Calculated properties

| crystal | space group | system | functional | remark | result |
|---|---|---|---|---|---|
| amorphous SiO2 surface bearing 1.4 free OH groups per square nanometer | - | etch step (*O)SiF3 + HF(g) + H2O(g) → *OH + H2O(g) + SiF4(g) (HF breaking the last Si-O back bond, with H2O as the proton's relay; once the site has reacted with 2 HF), at the Si that starts bonded to F at 1.56, F at 1.57, F at 1.58 and O at 1.59 Å, whose 1.59 Å bond breaks, 1.45 nm² cell | r2SCAN+rVV10 | this method missed its lab check on barriers; one patch of a glass that a learned potential made; one site of one small amorphous model; the surface is metastable, as it has a lower form | activation energy Ea with respect to the adsorbed reactant state 0.40 eV; barrier height relative to the separated reactants -1.00 eV; Ea,rev (from adsorbed products) 0.28 eV; max(E_later − E_earlier) over all pairs of states on the reaction pathway, desorption included 1.40 eV |
| gaseous ZnCl2(CO) | - | name: carbonyldichlorozinc | binary-encounter-Bethe (BEB) theory on G0W0 levels//ωB97X-D3(BJ) | not checked against measurements | electron energy at the ionization cross section maximum 80 eV |
| m-WO3(001) surface without adsorbates | - | band of the Mo-Cl stretch of Cl bonded to Mo (mixed with the W-O stretch of O bonded to Mo and W; one mode per cell) at the reacting site after the step MoO2Cl2 → MoO2Cl* + Cl*, 1.1 nm² cell | r2SCAN+rVV10 | such values missed their lab check in r2SCAN+rVV10; the product may have lower forms | harmonic vibrational frequency 473 cm⁻¹ |
| beta-trisilicon tetranitride | - | substitutional Nb on the Si site, charge -1, spin 1, about Cs symmetry | r2SCAN on HSE06 geometries | - | total spin population on the N atoms 0.44 electrons; total spin population on the Nb atoms 1.35 electrons; total spin population on the Si atoms 0.21 electrons |
| molybdenum on the silicon site near the a-SiO2/1L-MoS2 interface | - | 4.2 Å into the amorphous SiO2 from interface 2, at a site bonded to 4 O | TASK | one site in one model; the same calculation in HSE06 missed its lab check | (+1/0) charge transition level above the VBM of monolayer MoS2 0.44 eV |
| ruthenium monoaluminide (RuAl) | Pm-3m, No. 221 | interstitial-interstitial C–H complex, CsCl type structure, 108-site supercell, 3.72 Å apart, sharing no host neighbours, C beside 2 Al and 4 Ru, H beside 2 Ru and 2 Al | r2SCAN | not checked against measurements | Eb (positive if bound) 0.010 eV |
| wet-etch step in which aqueous OH⁻ breaks the Si-O bond of the SiO2 cluster model SiF3-OSiH3 | - | 4 further explicit waters, etchant at 1 mol/L, associative path | LC-ωPBE-D3(BJ)/SMD//B3LYP-D4 | this method missed its lab check | ΔG(TS5, Si-O breaking) at 25 °C relative to separated reactants -25.0 kJ/mol; Gibbs free energy change from the separated reactants to the product complex at 25 °C -65.7 kJ/mol |
| monoclinic HfO2 | P21/c | Ca on Hf's site next to W on Hf's site, charge -1, spin 1/2, about C1 symmetry, nucleus: Hf with 7 O at 2.04 to 2.23 Å, 3.41 Å from the atom with the most spin | DD-PBE0 on HSE06 geometries | hardly checked against measurements for such a metal; the isotropic part lacks core polarization | isotropic hyperfine coupling constant of ¹⁷⁷Hf 25.4 MHz; ¹⁷⁷Hf anisotropic hyperfine parameter b (A∥ = a + 2b) 0.82 MHz |
| gold (Au) | Fm-3m, No. 225 | N bound to a monovacancy, N next to 3 Au | r2SCAN | - | closest N-Au contact 2.08 angstrom; N–vacancy distance (vacancy on the nearest ideal Au site) 1.34 angstrom |
| beta-gallium sesquioxide | C2/m, No. 12 | substitutional Fe on the Ga site paired with substitutional Mg on the Ga site, charge +1, spin 3/2, on the Ga site with 6 O at a mean 2.00 Å and the Ga site with 6 O at a mean 2.00 Å, about C1 symmetry, nucleus: O with 1 Fe at 1.91 Å and 3 Ga at 1.92 to 2.20 Å, 1.91 Å from the atom with the most spin | HSE06 | the ground state is unsure | ¹⁷O Fermi contact term -2.14 MHz; ¹⁷O anisotropic hfi parameter (A∥ − a)/2 5.67 MHz; ¹⁷O quadrupole coupling constant -5.83 MHz; quadrupolar asymmetry parameter ηQ 0.60; spin density integrated over the atom's Voronoi cell -0.080 electrons; p contribution to the site's PAW-sphere spin magnetisation -0.074 electrons |
| one additional S atom incorporated in an amorphous Ti35Si22N43 matrix | - | mean over cells, without zero-point energy | RPBE on rescaled r2SCAN geometries | not checked against measurements; the glass itself settled at a saddle, which makes this unsure; for H in metallic glasses such barriers are mostly above the measured ones; a learned potential made the glass | Ea,perm (per atom, vs. triplet S2 gas) 1.51 eV |
| clean NiSi(010) surface (indexed in Pnma with b as the shortest axis) | - | surface Si atom (bonded to 4 Ni, and to N of the adsorbate; level with the adsorbate-free surface's top heavy atom) beside intact adsorbed NMe3, coverage 0.89 per nm² | r2SCAN on r2SCAN+rVV10 geometries | the thin slab distorts; the surface is metastable, as it has a lower form | Bader charge on Si in the ground state 0.72 e; Bader charge of Si with the core hole (hole charge included) 0.03 e |
| amorphous In-Ga-Zn-O (In:Ga:Zn = 4:2:3) | - | In atom (neighbours O at 2.07, 2.08, 2.08, 2.23 and 2.38 Å; nearest metal In at 2.97 Å; 6.09 Å from the defect) at an O vacancy holding one H (charge 0; as H on metal; the missing O was bonded to 2 In and 1 Zn; nearest metals Zn at 1.8 Å, In at 1.8 Å, In at 3.3 Å, Ga at 3.5 Å and In at 3.5 Å) | LAK on r2SCAN geometries | a learned potential made the glass; it may ionize in a larger cell; this form is never the stable one in HSE06 | s-projected atomic spin population (PAW sphere) 0.002 electrons; p spin population ρp inside the atom's PAW sphere -0.002 electrons; on-site d spin population (PAW sphere) 0.001 electrons |
| disilicon dinitride oxide (Si2N2O) | Cmc21, No. 36 | (010)-oriented surface, sinoite structure, axes c < b < a, 16.5 Å slab, relaxed in the 1×1 cell, cut between atomic planes 1.37 Å apart, with N outermost on both sides, for the outermost N atom | r2SCAN | - | outward relaxation relative to the bulk-terminated position 0.02 angstrom; magnitude of the lateral shift from the unrelaxed bulk position 0.03 angstrom; q_Bader -2.17 e; closest N-Si contact 1.598 angstrom |
| corundum (aluminum(III) oxide) | - | substitutional C on the Al site paired with substitutional Ge on the Al site, in its lowest form at each charge | HSE06 | not checked against measurements | change in defect formation energy at -1.5% volumetric strain under hydrostatic deformation, charge state 0 29 meV; change in defect formation energy at +1.5% volumetric strain under hydrostatic deformation, charge state 0 -37 meV; strain-induced shift in formation energy under -2% in-plane biaxial strain on (001), charge state q = 0 -83 meV; strain-induced shift in formation energy under +2% in-plane biaxial strain on (001), charge state q = 0 34 meV; strain-induced shift in formation energy for charge state q = 0, uniaxial stress along [100], ε = -1% -13 meV; strain-induced shift in formation energy for charge state q = 0, uniaxial stress along [100], ε = +1% 7 meV |
| gallium monophosphide (GaP) | - | missing P atom paired with an interstitial H atom, charge -1, spin 1/2, about Cs symmetry, nucleus: P with 4 Ga at 2.35 to 2.39 Å, 2.39 Å from the atom with the most spin, mean of 2 alike | PBEsol on HSE06 geometries | - | spin density integrated over the atom's Voronoi cell 0.053 electrons |
| reaction Al(C2H5)F* → Al(C2H5)* + F* on Al-terminated D023-ZrAl3(110) | - | - | harmonic transition-state theory on optB88-vdW//rev-vdW-DF2 | the same calculation in rev-vdW-DF2 missed its lab check on barriers | decadic logarithm of the forward rate coefficient in s⁻¹ at 200 °C 8.3; decadic logarithm of the forward rate coefficient in s⁻¹ at 300 °C 9.2; decadic logarithm of the forward rate coefficient in s⁻¹ at 400 °C 9.8; log₁₀(k_−1/s⁻¹), reverse step, per site with θ = 1 for each reacting adsorbate, T = 300 °C 10.7 |
| vapor-phase conversion of ScCl3 and SiF4 into ScCl2F and SiClF3 by exchange of ligands | - | - | transition-state theory with Eckart tunneling on r2SCAN-D4//ωB97X-D3(BJ) | not checked against measurements; part of the path wasn't followed, so the barrier may be higher | log10 rate constant (cm3 molecule-1 s-1, 100 °C, high-P limit) -14.8; log10 rate constant (cm3 molecule-1 s-1, 200 °C, high-P limit) -14.7; log10 rate constant (cm3 molecule-1 s-1, 300 °C, high-P limit) -14.6; log10 rate constant (cm3 molecule-1 s-1, 400 °C, high-P limit) -14.4 |
| amorphous Ga-Zn-O with Ga:Zn = 1:1 | - | H atom (neighbours Ga at 1.60 Å (which has 3 O), Zn at 1.75 Å (3 O); nearest O at 2.67 and 2.68 Å) at interstitial H (charge -1; as H on metal; nearest metals Ga at 1.6 Å, Zn at 1.7 Å, Zn at 2.7 Å, Ga at 2.7 Å and Ga at 3.2 Å) | HSE06 on r2SCAN geometries | such values missed their lab check, which had only other elements; a learned potential made the glass; usually not the lowest form at this charge; includes a lasting rearrangement of the glass | nuclear quadrupole coupling constant C_Q of ²H 0.095 MHz; ηQ 0.12 |
| diffusion of the interstitial H along the coincidence interface of Al-terminated θ-CuAl2(001) with two sheets of graphene | - | matched at 3:20 surface cells, rotated by 15°, graphene strained by 3.5% and -0.4% | rev-vdW-DF2 | the same calculation in r2SCAN missed its lab check; an idealized interface | barrier height for diffusive migration along [010] 0.48 eV; barrier height for diffusive migration along [-100] 0.48 eV; lowest activation energy for migration along the boundary minus that in the bulk 0.33 eV; migration barrier in the easiest direction minus the bulk's, plus the segregation energy 0.00 eV |
| GaSb (F-43m) with Te on 3.12% of the Sb sites (5.5×10²⁰ cm⁻³) | - | periodic array of neutral dopants, at the undoped r2SCAN+rVV10 lattice, no spin-orbit coupling | r2SCAN | not checked against measurements | electron–dopant coupling strength (RMS matrix element × cell volume, Δk = 0.89 Å⁻¹, 0.14 eV from the CB edge) 61 eV Å³ |
| Ta-substituted β-Ga2O3 (C2/m, Ta on Ga sites, Ta/(Ta+Ga) = 4.17 at.%, 1.6×10²¹ cm⁻³) | - | periodic array of neutral dopants, site beside 6 O, at the undoped r2SCAN lattice, site symmetry m, no spin-orbit coupling | LAK on r2SCAN geometries | not checked against measurements | EF − EC (rigid-band approximation, undoped host at the same electron concentration) 1.339 eV; DOS at the Fermi level in the rigid-band approximation (undoped host, same electron density) 2.3e+21 per eV per cm³ |
| reaction Cu(P(CH3)3)(Cp)* → Cu(Cp)* + P(CH3)3* on Al-terminated θ-CuAl2(001) precovered with 16.4 H per nm² | - | 1.83 nm² cell | RPBE//rev-vdW-DF2 | the surface itself rearranges; the layer rearranges into a higher form than its reference, and a lower one may exist; may include a further rebuilding of the surface | transition-state level on the energy profile, with the gas-phase reactant as zero 1.35 eV; change in apparent activation energy relative to the clean surface, both measured from the gas phase 1.40 eV |
| clean InP(110) | - | reaction Zn(C2H5)2(g) → ZnC2H5* + C2H5* (dissociative adsorption; ZnC2H5 goes to the P atom and C2H5 to the In atom) at two top atoms that face each other across a trough (bare In and bare P), 1.47 nm² cell | rev-vdW-DF2//r2SCAN+rVV10 | r2SCAN+rVV10 missed its lab check on barriers | reaction barrier with respect to the adsorbed initial state 0.16 eV; ETS relative to the separated reactants -0.69 eV; reverse barrier 0.22 eV; overall reaction barrier, taken as the largest uphill energy difference from any earlier to any later state 0.16 eV |
| abstraction reaction Zn(C2H5)2 + CH3 → Zn(C2H4)(C2H5) + CH4 in the gas phase | - | - | r2SCAN-D4//ωB97X-D3(BJ) | the same calculation in ωB97M-V missed its lab check on activation energies | enthalpic barrier at 298 K from infinitely separated reactants along the doublet reaction path 24.9 kJ/mol |
| vacancy-mediated diffusion of substitutional Mg paired with a vacancy on the Al sublattice along the Σ3 (111)[1-10] symmetric tilt boundary of CsCl-type IrAl | - | - | RPBE | not checked against measurements | barrier height for diffusive migration along [1-10] 1.40 eV; barrier height for diffusive migration along [11-2] 1.40 eV; lowest activation energy for migration along the boundary minus that in the bulk -1.16 eV; migration barrier in the easiest direction minus the bulk's, plus the segregation energy 0.24 eV |
| hafnium(IV) silicate (HfSiO4) | I41/amd, No. 141 | substitutional Ag on the Hf site | r2SCAN | the spin is unsure | unpaired-electron count n_unp at a net charge of 0 1; unpaired-electron count n_unp at a net charge of -2 1; unpaired-electron count n_unp at a net charge of -3 0.0 |
| B atom dissolved interstitially in amorphous Ru50Zr50 | - | relaxed from the largest voids, mean over sites | r2SCAN | a learned potential made the glass | QB(B) at the TS of the lowest-Ea hop -0.79 e; volume of the Bader basin of B at the easiest hop's saddle 11.5 Å^3; local moment on the B atom at the top of the lowest migration barrier 0 μB; nearest-neighbour distance of B at the saddle point of the lowest-barrier hop 2.02 angstrom |
| gallium(III) antimonide (GaSb) | F-43m, No. 216 | in shear on (111) along [11-2], other stresses relaxed | r2SCAN | - | small-strain shear modulus 28.6 GPa |
| In/Rh(100), single adatom at a close-packed step | - | - | PBEsol | the same calculation in r2SCAN+rVV10 missed its lab check on metal adatoms | adatom adsorption energy at the lower step edge, referenced to the isolated atom (negative if bound) -4.693 eV |
| InF3(01-12) surface | - | ligand transfer F* + AlCl(CH3)2 → Cl* + AlF(CH3)2, which hands Cl to a top In atom (originally bonded to 6 F; already with 1 Cl in place of as many F), 1.17 nm² cell | RPBE//r2SCAN+rVV10 | not checked against measurements; other bonds change too | reaction energy from the most strongly bound state found to the separated products 1.33 eV |
| (000-1) face of 4H-SiC with a monolayer of H, one on each top C atom | - | etch step (*Si)3CH + I(g) → (*Si)3C• + HI(g) (I• taking H), 0.98 nm² cell | HSE06-D3(BJ)//r2SCAN+rVV10 | this method missed its lab check on barriers; its electronic state is in doubt; no saddle was found; on the hexagonally stacked one of this polytype's two terraces; semilocal DFT tends to lower or remove radicals' barriers; the gas has taken charge in one state, which semilocal DFT tends to put too low | energy barrier from the adsorbed state 1.61 eV |